Simulation summary

Compound; Space group; Theory; Atomic volume [Å³ per atom]
InGaAl4N4P2; Cm; HSE06 hybrid DFT; 14